1. Y3Au4 in R-3: r2SCAN meta-GGA heat of formation -0.95 eV per atom
2. Al2BiLaO6 in P4/mmm, tetragonal: DFT (PBE) heat of formation -2.56 eV per atom
3. Al2YN3 in Cmcm, orthorhombic: DFT (PBE) heat of formation -1.04 eV per atom
4. NiMoSi in F-43m, cubic: DFT (PBEsol) heat of formation -0.01 eV per atom